First-principles data

the H adatom on O-precovered, Al-terminated RuAl(100) (22.3 O/nm²) (surface cell area 1.07 nm²) was studied in rev-vdW-DF2 (remark: the surface itself rearranges; may include a further rebuilding of the surface), where its d_min(H–Ru), adsorbate H to surface Ru equals 1.67 Å.

An ordered monolayer of the alcohol C4H10O (R-OH → RO* + H*, R = butyl, H* on a surface anion) on bare rutile TiO2(110) (2.61 molecules per nm², 1 per cell) was studied in rev-vdW-DF2 (remark: this kind of calculation missed its lab check; sensitive to the slab's thickness), where its d_SAM (top uncoated-surface atom to top adsorbate atom, excl. H) equals 2.9 Å.

Si_Al at the perfect basal screw dislocation in aluminum nitride [P6₃mc, hexagonal] (Burgers vector 1/3⟨11-20⟩, line along ⟨11-20⟩, core structure: shuffle set, in the middle of a six-membered ring, one defect per 12.4 Å of line) was studied in r²SCAN, where its nearest-neighbour distance of Si in the bulk, charge state +1 equals 1.77 Å and its Löwdin atomic charge on Si in the bulk (q = +1) equals 1.47 e.

An O atom (bonded to 1 In, 1 Ga and 2 Zn at 1.85 to 2.23 Å) in amorphous In-Ga-Zn oxide (In:Ga:Zn = 2:1:2) (defect-free, quenched sample 6) was studied in r²SCAN with semicore states (remark: such values missed their lab check; a learned potential made the glass), where its electric quadrupole coupling constant C_Q of the O-17 nucleus equals -2.81 MHz.

an O vacancy in amorphous In-Ga-Sn-Zn oxide (In:Ga:Sn:Zn = 2:1:1:2) was studied in HSE06 (relaxed in HSE06) (remark: a learned potential made the glass; not checked against measurements), where its site-to-site spread (SD) of the lowest single-jump vacancy barrier, q = +2 equals 0.34 eV.

Within RPBE//r²SCAN+rVV10, the etch step (*Ge)GeF3 + H2O(g) → *GeH + GeF3(OH)(g) (H2O breaking the last Ge-Ge back bond; once the site has reacted with 2 F2) on (111) surface of germanium with every outermost atom terminated by a single fluorine atom (1.25 nm² surface cell) (remark: r2SCAN+rVV10 missed its lab check on barriers; a higher saddle may lie on the way; an adsorbed atom starts beneath the surface; other bonds change too) is found to have an activation energy from the adsorbed state of 0.49 eV, an E_TS (relative to separated reactants) of 0.45 eV and an overall energy barrier (largest increase from any state to a subsequent one, including desorption) of 0.49 eV.

Within HISS + one-dimensional multiphonon theory with HSE06 coupling, the Ga_{In}–V_{In} pair in bixbyite indium oxide [Ia3̄, cubic] (at In sites with 6 O neighbors (average 2.19 Å) and 6 O neighbors (average 2.19 Å), spin moment 1 μB in the 0 charge state and 0 μB in the -1 charge state) (remark: such values missed their lab check badly, and real capture can be far faster) is found to have an electron capture cross-section σ_n at room temperature via direct multiphonon emission, defect charge q = 0 before capture of 1.9e-17 cm².

A Si atom (in C8H20N2Si; bonded to 2 N, and to O and 2 Ru of the surface) of reacted SiH2(NEt2)2 (split into C8H20N2Si (on O and Ru) and 2 × H (on Ru)) on Ru(0001), with a quarter layer of O in hcp hollows (2×2) (coverage 0.57 per nm²) was studied in r²SCAN ΔSCF on r²SCAN+rVV10 geometries (remark: not checked against measurements; other products may be lower), where its core-level Si 2p3/2 binding-energy shift (relative to Si bonded to 2 H and 2 N in gaseous SiH2(NEt2)2, after adding the adsorbate-free surface's work function) equals -0.15 eV, its initial-state part of the Si 2p3/2 shift (relative to Si bonded to 2 H and 2 N in gaseous SiH2(NEt2)2, after adding the adsorbate-free surface's work function) equals 2.35 eV and its final-state (screening) part of the Si 2p3/2 shift (relative to Si bonded to 2 H and 2 N in gaseous SiH2(NEt2)2, after adding the adsorbate-free surface's work function) equals -2.50 eV.

Within harmonic transition-state theory on rev-vdW-DF2, Al(CH₃CH(CH₂)CH₃)3* + ZrF₄* → Al(CH₃CH(CH₂)CH₃)3F* + ZrF₃* at the Al-terminated D0_23-type ZrAl₃(110) surface (remark: this method missed its lab check on barriers; the path may rise further; only an estimate, as no saddle converged; a reactant or product has no intact minimum) is found to have a log10 of the backward rate constant in site⁻¹ s⁻¹ at 300 °C and unit coverages of 2.5.

Within CCSD(T)//ωB97X-D3(BJ), the gas-phase dissociation MoO2Cl(NMe2) → MoO2Cl + NMe2 (remark: not checked against measurements; some of this molecule's thresholds have a large triples correction) is found to have a bond strength (BDE, 0 K) of 3.77 eV.

gaseous MoFCl2 (name: dichlorofluoromolybdenum) was studied in G0W0@ωB97X-D3(BJ)//ωB97X-D3(BJ) (remark: not checked against measurements), where its binding energy of occupied level 13, counted from the highest, with levels of like energy grouped equals 16.1 eV, its binding energy of occupied level 14, counted from the highest, with levels of like energy grouped equals 16.4 eV, its binding energy of occupied level 15, counted from the highest, with levels of like energy grouped equals 25.0 eV and its binding energy of occupied level 16, counted from the highest, with levels of like energy grouped equals 36.1 eV.

Within HSE, the F_{O}–Y_{Hf} pair in hafnium silicate [I4₁/amd, tetragonal] (minimum-energy configuration at every charge state) (remark: not checked against measurements) is found to have a (+1/0) CTL above the VBM of 0.03 eV, a d(E_T − E_V)/dp, +1/0 level of -8 meV/GPa and a linear pressure coefficient of E_CBM − ε(+1/0) of 32 meV/GPa.

Wᵢ in monoclinic hafnium oxide [P2₁/c, monoclinic] (total magnetic moment 1 μB for q = +3 and 0 μB for q = +2) was studied in HSE06 + one-dimensional multiphonon theory (remark: other routes probably dominate; such values missed their lab check badly, and real capture can be far faster), where its electron capture cross-section σ_n at room temperature via direct multiphonon emission, defect charge q = +3 before capture equals 3.9e-21 cm², its electron capture cross-section σ_n at 150 K via direct multiphonon emission, defect charge q = +3 before capture equals 6e-22 cm², its electron capture cross-section σ_n at 450 K via direct multiphonon emission, defect charge q = +3 before capture equals 3.7e-20 cm², its nonradiative electron capture coefficient at room temperature, direct multiphonon emission, for a center initially in charge state +3 equals 3.6e-14 cm³/s and its apparent activation energy for thermally activated electron capture, from σ_n(T) near 300 K, capture at charge +3 equals 0.12 eV.

Within HSE06 on r²SCAN geometries, a Zn atom (bonded to 4 O; 2.37 Å from the defect) at interstitial H (charge +1; as a hydroxyl; nearest metals Zn at 2.3 Å, Zn at 2.4 Å, Ga at 2.5 Å, Zn at 2.6 Å and Ga at 2.7 Å) in amorphous In-Ga-Zn oxide (In:Ga:Zn = 1:3:6) (remark: such values missed their lab check; a learned potential made the glass) is found to have a nuclear quadrupole coupling constant C_Q of ⁶⁷Zn of -18.0 MHz.

C bound to the Hf vacancy in hafnium nitride [Fm3̄m, cubic] (C adjacent to 1 N, with N of the host shifted off the regular lattice sites) was studied in r²SCAN, where its C Bader charge equals -1.00 e and its volume of the C atom's Bader basin equals 9.0 Å³.

Within DD-PBE0, a-In-Zn-O (In:Zn = 1:1) containing an O_i defect (at a site where it rests at charge 0 as a peroxide ion, with O bonded to Zn at 1.99 Å, In at 2.13 Å, Zn at 2.46 Å, and O bonded to Zn at 1.94 Å, In at 2.42 Å, Fermi level at the conduction band minimum, against ½O2) (remark: a learned potential made the glass; not checked against measurements, and a related check on crystals missed; one site in one model) is found to have a formation energy at charge 0 of 0.92 eV.

The reaction O-Si(NMe2)3* + H2O → O-Si(NMe2)2(OH)* + HNMe2 (co-reactant's ligand exchange; following O-H* + Si(NMe2)4 → O-Si(NMe2)3* + HNMe2; the grafted Si is bonded to one O of the surface) on α-cristobalite SiO2(101) with 4.9 single silanols per nm² (1.63 nm² cell) was studied in HSE06-D3(BJ)//r²SCAN+rVV10 with a CCSD(T) cluster correction (remark: r2SCAN+rVV10 missed its lab check on barriers), where its activation energy from the adsorbed state equals 1.33 eV, its energy of the transition state with respect to the infinitely separated reactants equals 0.66 eV and its reverse barrier from the adsorbed products equals 1.47 eV.

non-polar orthorhombic (Pbcn) HfO2 with Sr on 3.12% of the cation sites, compensating vacancies on 1.56% of the O sites and uncompensated vacancies on 1.56% of the O sites (stress-free, one quasi-random Hf31SrO62 cell) was studied in r²SCAN+rVV10 (remark: not checked against measurements), where its energy referenced to the polar Pca21 structure equals 85.4 meV per formula unit.

the reaction SiH4* + Cl* → SiH3* + HCl* on Ni-terminated δ-Ni2Si(100) (axes b < a < c) precovered with 5.7 Cl per nm² (surface cell area 1.05 nm²) was studied in r²SCAN+rVV10//rev-vdW-DF2 (remark: not checked against measurements; an adsorbed state may be short-lived), where its energy of reaction with all species adsorbed separately equals 0.40 eV.

The reaction La* + TiF4(g) → [1 Ti in La's place, with 1 F adsorbed]* + LaF3(g) at a top La atom (originally bonded to 6 O) on clean (0001)-oriented surface of La₂O₃ in the hexagonal phase (1.20 nm² surface cell) was studied in HSE06-D3(BJ)//r²SCAN+rVV10 (remark: not checked against measurements), where its reaction energy of the conversion equals 0.30 eV.

The band of the N-H stretch of weakly hydrogen-bonded NH bonded to two Si (one mode per cell) at the reacting site after the step O-H* + SiMe3(NMe2) → O-SiMe3* + HNMe2 on β-Si₃N₄(0001) with 6.0 OH/nm² and 6.0 NH/nm² (cell area 1.5 nm²) was studied in r²SCAN+rVV10 (remark: the product may have lower forms), where its average length of the stretching bonds equals 1.013 Å, its bond-parallel Cartesian force constant k_∥ between the two bonded atoms equals 41.1 eV/Å² and its hydrogen-bonding distance r(H···O) equals 2.32 Å.

Within PBEsol ΔSCF on r²SCAN+rVV10 geometries, a Cl atom (bonded to Si, and to Ir of the surface) of intact adsorbed SiMeCl3 on Ir(111) slab with a p(2×2) array of O adatoms in threefold fcc positions (¼ monolayer) (surface coverage 0.98 nm⁻²) (remark: not checked against measurements; at best metastable, as a reacted form is lower) is found to have a core-level Cl 2p3/2 binding-energy shift (relative to Cl bonded to Si in gaseous SiMeCl3, after adding the adsorbate-free surface's work function) of -1.02 eV.

Within TASK, oxygen vacancy with incorporated hydrogen near the interface between amorphous Al₂O₃ and the amorphous SiO₂ beneath it (depth in a-Al₂O₃ = 2.6 Å, relative to interface 1) (remark: one site in one model; a metastable level in HSE06; the passivant doesn't stay bonded at the defect; includes a wider rearrangement of the stack; its depth differs with its charge; the same calculation in HSE06 missed its lab check) is found to have a (+3/+2) charge transition level above the VBM of amorphous Al₂O₃ of 3.32 eV.

Within RPBE on r²SCAN geometries, palladium diffusion via vacancies in IrAl [Pm3̄m, cubic] (substitutional on the Al site, paired with V_Al) (remark: the same calculation in r2SCAN missed its lab check; may not be converged with the cell's size) is found to have a diffusion activation energy at constant vacancy concentration of 3.30 eV.

Within r²SCAN, the bcc Mo Σ11 (332)[11̄0] symmetric tilt grain boundary containing Ar (Mo substitutional site, 1.7 Å off the boundary plane, 1 solute/0.93 nm²) (remark: this method missed its lab check) is found to have an impurity segregation energy with respect to the substitutional position in bulk Mo (negative = attractive) of -1.08 eV.

Within DD-RSH-CAM, Auᵢ in lead zirconate [Pbam, orthorhombic] (remark: this charge state isn't settled) is found to have a closest gold–oxygen distance, charge state +5 of 1.97 Å, a closest gold–oxygen distance, charge state +4 of 1.97 Å, a closest gold–oxygen distance, charge state +3 of 1.98 Å, a closest gold–oxygen distance, charge state +1 of 2.05 Å, a closest gold–oxygen distance, charge state -1 of 2.54 Å and a closest gold–lead distance, charge state -3 of 2.63 Å.

A C atom (in CH3; bonded to 3 H, and to Al of the surface) of reacted GaMe3 (split into C2H6Ga (on O) and CH3 (on Al)) on bare amorphous Al₂O₃ substrate (surface coverage 0.90 nm⁻²) was studied in r²SCAN ΔSCF on r²SCAN+rVV10 geometries (remark: its lab check passed, but had no case like this; one small patch, and a learned potential made the glass; other products may be lower), where its C 1s BE (vs. E_vac of the adsorbate-free surface, one-point calibration to experiment) equals 288.79 eV.

Within binary-encounter-Bethe (BEB) theory on G0W0 levels//ωB97X-D3(BJ), gaseous SnF4(NHMe2) (name: (dimethylamine)tetrafluorotin) (remark: not checked against measurements) is found to have a k_ion (Maxwellian electrons, k_BT = 2 eV) of 7e-17 m³/s, a k_ion (Maxwellian electrons, k_BT = 3 eV) of 1e-15 m³/s, a k_ion (Maxwellian electrons, k_BT = 5 eV) of 1.1e-14 m³/s and a k_ion (Maxwellian electrons, k_BT = 10 eV) of 7.6e-14 m³/s.

Within r²SCAN with semicore states, a Ga atom (bonded to 4 O at 1.78 to 1.93 Å) in a-InGaZnO (In:Ga:Zn = 1:4:1) (melt-quench model no. 5, without defects) (remark: such values missed their lab check; a learned potential made the glass) is found to have a ⁷¹Ga NMR quadrupolar coupling parameter C_Q of -26.3 MHz.

Within r²SCAN, a P vacancy near the interface between HfO₂ and In-terminated InP(001) (4.9 Å into the InP from interface 2, the lower cation-terminated (001) face of InP against HfO2, at a site bonded to 4 In) (remark: one site in one model; one charge is only metastable; the same calculation in HSE06 missed its lab check) is found to have a Fermi level position above the InP VBM where the stable charge state changes between -1 and -2 of 1.35 eV.

The reaction Ge-O + NH3 → Ge-NH2 + H-O of one molecule with one Ge-O bond in GeO₂ (amorphous) (attack on the Ge of an GeO4 unit at one 1.77 Å bond chosen for a low saddle point, leaving O shared by 2 Ge with a bridging angle of 114°) was studied in r²SCAN+rVV10 (remark: a learned potential made the glass), where its calculated Γ-point band gap of the cell before the molecule is introduced equals 3.62 eV, its calculated Γ-point band gap of the supercell in the pre-reaction complex equals 3.01 eV, its calculated E_g (Γ point, TS) equals 2.44 eV and its calculated cell bandgap at the Γ point after the reaction equals 2.81 eV.

Within r²SCAN, a Ga atom (bonded to 4 O; 3.99 Å from the defect) at an O vacancy holding one H (charge -1; as H on metal; the missing O was bonded to 1 Ga and 3 Zn; nearest metals Ga at 1.7 Å, Zn at 1.8 Å, Zn at 2.3 Å, Zn at 2.6 Å and Zn at 3.1 Å) in a-GaZnO (Ga:Zn = 1:5) (remark: such values missed their lab check; a learned potential made the glass; it may ionize in a larger cell; metals trap two of the electrons, and in HSE06 such forms are almost never as stable as charge +1) is found to have a ⁷¹Ga NMR quadrupolar coupling parameter C_Q of -13.4 MHz and an electric-field-gradient (EFG) asymmetry η of 0.45.